Task: estimate the RPBE on rescaled r²SCAN geometries result for F trapped at a vacancy of Ti in Ti2AlN in P63/mmc (F next to 1 Al and 2 Ti, including the vacancy's formation, F taken from HF with release of H2, removed Ti referred to the pure element) (remark: not checked against measurements).
Answer: energy of solution ΔE_sol (ZPE not included) 2.98 eV and impurity solution energy after r2SCAN zero-point correction 2.94 eV

Task: estimate the HSE06 on r²SCAN geometries result for an extra Sn atom in amorphous silicon oxycarbide with 9% C and no H (charge +1, Fermi level at mid-gap, mean over cells' lowest sites) (remark: not checked against measurements; the glass is a bond-switching model; the glass settled further in some cells).
Answer: solution energy relative to an isolated Sn atom -0.91 eV

Task: estimate the DFT (r2SCAN) result for the Cu_i defect in CoSi2 in Fm-3m (remark: not checked against measurements; it pushes an atom of Co off its site).
Answer: dissolution energy of Cu, referenced to bulk Cu 0.54 eV

Task: estimate the optB86b-vdW on r²SCAN geometries result for the Sc_Mo defect in Mo3Al in Pm-3n (chemical-potential range limited by precipitation of the pure elements or by vacancies forming spontaneously, without other compounds as competing phases) (remark: not checked against measurements).
Answer: solution energy of Sc under Mo-rich conditions, relative to bulk Sc 0.41 eV and solution energy of Sc under Al-rich conditions, relative to bulk Sc 0.11 eV

Task: estimate the r²SCAN+rVV10 on r²SCAN geometries result for an additional titanium atom in the amorphous HfO2 matrix (charge state q = +3, electron chemical potential at midgap, average over the cells' most stable sites) (remark: not checked against measurements; a learned potential made the glass; the glass settled further in some cells).
Answer: dissolution energy relative to bulk Ti -2.93 eV and solution energy relative to an isolated Ti atom -7.81 eV

Task: estimate the RPBE on r²SCAN geometries result for the Co_Al defect in OsAl in Pm-3m (chemical-potential range limited by precipitation of the pure elements or by vacancies forming spontaneously, without other compounds as competing phases) (remark: not checked against measurements).
Answer: solution energy of Co under Os-rich conditions, relative to bulk Co 0.85 eV and solution energy of Co under Al-rich conditions, relative to bulk Co 1.58 eV

Task: estimate the PBEsol on rescaled r²SCAN geometries result for Br bound to the Ta vacancy in TaC in Fm-3m (Br at Ta vacancy, 5 Ta and 9 C neighbours, host C displaced off lattice sites, vacancy formation included, Br from HBr releasing H2, elemental Ta reference) (remark: not checked against measurements).
Answer: energy of solution ΔE_sol (ZPE not included) 9.16 eV and impurity solution energy after r2SCAN zero-point correction 9.18 eV

Task: estimate the optB86b-vdW on r²SCAN geometries result for a substitutional vanadium impurity at the Si site in IrSi in Pnma (remark: not checked against measurements).
Answer: dissolution energy of V with elemental bulk V and Si as reference states 1.25 eV

Q: What does r²SCAN+rVV10 on r²SCAN geometries give for an extra Mo atom in amorphous Al2SiO5 (charge 0, mean over cells' lowest sites) (remark: not checked against measurements; a learned potential made the glass)?
A: The dissolution energy relative to bulk Mo is 3.42 eV and the solution energy relative to an isolated Mo atom is -2.57 eV.

Q: What does optB86b-vdW on r²SCAN geometries give for a substitutional vanadium impurity at the Ni site in NiSi in Pnma (chemical-potential range limited by precipitation of the pure elements or by vacancies forming spontaneously, without other compounds as competing phases) (remark: not checked against measurements)?
A: The solution energy of V under Ni-rich conditions, relative to bulk V is 1.19 eV and the solution energy of V under Si-rich conditions, relative to bulk V is 0.20 eV.

Task: estimate the DFT (r2SCAN) result for interstitial S in ScAl in Pm-3m (most stable site, S next to 2 Al and 4 Sc, S taken from S2 gas) (remark: not checked against measurements).
Answer: energy of solution ΔE_sol (ZPE not included) -1.06 eV and solution energy E_sol including zero-point energy -1.01 eV

Q: What does PBEsol on r²SCAN geometries give for an extra Y atom in organosilicate glass (SiCOH) whose bridges are one-quarter CH2 (charge state q = +3, electron chemical potential at midgap, average over the cells' most stable sites) (remark: not checked against measurements; the glass is a bond-switching model)?
A: The dissolution energy relative to bulk Y is 2.56 eV and the solution energy relative to an isolated Y atom is -2.05 eV.

Task: estimate the DFT (r2SCAN) result for Be on Cu's site in Cu in Fm-3m (remark: not checked against measurements).
Answer: dissolution energy of Be, referenced to bulk Be 0.04 eV

Task: estimate the DFT (r2SCAN) result for the Mo_Al defect in Ru2Al3 in I4/mmm (lowest of the nonequivalent sites, elemental-reference or zero-vacancy-energy bounds for the rich limits, equilibrium with other compounds disregarded) (remark: not checked against measurements).
Answer: solution energy of Mo under Ru-rich conditions, relative to bulk Mo -0.09 eV and solution energy of Mo under Al-rich conditions, relative to bulk Mo 1.19 eV

Task: estimate the RPBE on r²SCAN geometries result for the Au_Si defect in Ni3Si in Pm-3m (remark: not checked against measurements).
Answer: dissolution energy of Au with elemental bulk Au and Si as reference states 2.82 eV

Q: What does DFT (r2SCAN) give for the O_i defect in V2AlC in P6_3/mmc (ground-state configuration, O adjacent to 3 Al and 2 V, O2 gas as the O reservoir) (remark: not checked against measurements)?
A: The energy of solution ΔE_sol (ZPE not included) is -3.34 eV and the solution energy E_sol including zero-point energy is -3.30 eV.

Task: estimate the r²SCAN+rVV10 on rescaled r²SCAN geometries result for Br bound to the Al vacancy in Ni3Al in Pm-3m (Br neighboring 12 Ni, incl. Al vacancy formation, μ_Br from HBr with H2 as product, μ_Al from pure Al) (remark: not checked against measurements; run without spin, though r2SCAN would give the crystal moments).
Answer: energy of solution ΔE_sol (ZPE not included) 4.66 eV and impurity solution energy after r2SCAN zero-point correction 4.65 eV

Q: What does PBEsol on r²SCAN geometries give for an extra Mn atom in amorphous Si2N2O (charge 0, mean over cells' lowest sites) (remark: not checked against measurements; a learned potential made the glass; the guest binds to a flaw of the glass in some cells; the glass settled further in some cells; this method may prefer other sites)?
A: The dissolution energy relative to bulk Mn is 1.42 eV and the solution energy relative to an isolated Mn atom is -3.13 eV.

Q: What does DD-PBE0 on r²SCAN geometries give for an extra Y atom in FSG dielectric (SiOF) (7% F) (charge state q = +1, electron chemical potential at midgap, average over the cells' most stable sites) (remark: not checked against measurements; the glass is a bond-switching model)?
A: The solution energy relative to an isolated Y atom is -5.69 eV.

Q: What does r²SCAN+rVV10 on rescaled r²SCAN geometries give for Cl bound to the Si vacancy in CoSi in P2_13 (Cl coordinated by 7 Co and 3 Si, vacancy formation energy included, Cl referenced to Cl2 gas and removed Si to elemental Si) (remark: not checked against measurements)?
A: The energy of solution ΔE_sol (ZPE not included) is 4.61 eV and the impurity solution energy after r2SCAN zero-point correction is 4.64 eV.

Task: estimate the PBEsol on rescaled r²SCAN geometries result for the F_i defect in ZrSi2 in Cmcm (ground-state configuration, F adjacent to 1 Si and 1 Zr, F2 gas as the F reservoir) (remark: not checked against measurements).
Answer: energy of solution ΔE_sol (ZPE not included) -0.45 eV and impurity solution energy after r2SCAN zero-point correction -0.42 eV

Task: estimate the DFT (r2SCAN) result for an interstitial Tl in p-OSG (SiCOH), CH3/Si = 2/3 (charge state q = +1, electron chemical potential at midgap, average over the cells' most stable sites) (remark: not checked against measurements; the glass is a bond-switching model).
Answer: dissolution energy relative to bulk Tl 0.49 eV and solution energy relative to an isolated Tl atom -1.59 eV

Task: estimate the PBEsol on r²SCAN geometries result for interstitially incorporated V in amorphous Ta4N (inserted into the largest voids, then relaxed, average over sites) (remark: not checked against measurements; a learned potential made the glass).
Answer: dissolution energy relative to bulk V -0.11 eV

Task: estimate the DD-PBE0 on r²SCAN geometries result for an extra Co atom in amorphous La2Hf2O7 (charge -1, Fermi level at mid-gap, mean over cells' lowest sites) (remark: not checked against measurements; a learned potential made the glass; an electronic state is unsure).
Answer: solution energy relative to an isolated Co atom 0.56 eV